Computed values

DFT (r2SCAN) run on ScTcN2 (Pnma), (103) facet finished: adsorption energy of whole CH4 in r2SCAN = -0.20 eV
DFT (r2SCAN) run on Ca12NiCu11As12 (P-62m), (11-24) facet finished: adsorption energy of whole CH4 in r2SCAN = -0.18 eV
DFT (r2SCAN) run on HfGa23Al8Sb32 (Imm2), (010) facet finished: adsorption energy of whole CH4 in r2SCAN = -0.06 eV
DFT (r2SCAN) run on Zr4N5 (C2/m), (201) surface finished: adsorption energy of whole CH4 in r2SCAN = -0.19 eV